Calculated properties

[PBEsol+DMFT] BiMnLi (space group P4/nmm, tetragonal): maximum dynamically screened moment of a d shell in the paramagnetic state = 4.694 μ_B, max. d-shell μ_inst = 4.728 μ_B
[r2SCAN] MnFe2PtCo2 (space group P4mm) (remark: doubtful: it relaxed to a cell whose proportions differ from the given one's by over 8%): enthalpy of formation = -0.29 eV per atom
[HSE06] HgAgRbSe2 (space group I-4m2, tetragonal), on the lattice of RbAgHgTe2: average nearest-neighbor distance = 3.041 angstrom, ⟨dNN⟩ (Se site, 4-fold coordination) = 2.803 angstrom
[PBEsol] AgCo2 (space group I4/mcm, tetragonal): theoretical density = 9.028 g/cm³, average nearest-neighbor distance = 2.252 angstrom, unit-cell parameter a = 5.708 angstrom, unit-cell parameter c = 5.098 angstrom, ⟨dNN⟩ (Ag site, 10-fold coordination) = 2.570 angstrom
[HSE06] Rh2V (space group I4/mmm, tetragonal): cell volume per atom = 13.3 Å^3/atom
[PET-OMat-S (machine-learned potential)] ScZr4TiSi4 (space group P4/m) (remark: without LO-TO splitting): highest Γ-point phonon frequency = 401 cm^-1
[PET-MAD-S 1.6 (machine-learned potential)] Cd2Sn2SeTe3 (space group C2/m, monoclinic): enthalpy of formation = -0.39 eV per atom
[PBEsol] Pd6CoFe (space group P4/mmm, tetragonal), at 10 GPa: cell volume per atom = 13.3 Å^3/atom
[SevenNet-l3i5 (machine-learned potential)] ordered Mg0.5Cd0.5O (space group Pmmn, orthorhombic) (remark: without LO-TO splitting): highest Γ-point phonon frequency = 486 cm^-1
[PET-MAD-S 1.6+D3(BJ) (machine-learned potential)] K2Na3Br5 (space group C2/m): lowest zone-centre optic mode frequency (negative when imaginary) = 33.48 cm^-1
[HSE06] nickel oxalate (space group P21/c, monoclinic) (remark: doubtful: the result may have an error that comes from the set-up or the analysis): strong-absorption onset (α = 10 μm⁻¹) = 5.033 eV, 589 nm reflectivity = 9.154 %, optical constant n at 589 nm = 1.868, optical constant n at 193 nm = 2.089, k at 193 nm = 0.491
[GLLB-SC] C6H6N2O4S (space group Cc, monoclinic), at 3 GPa (remark: doubtful): direction-averaged hole mass mh (harmonic mean) = 2.475 m0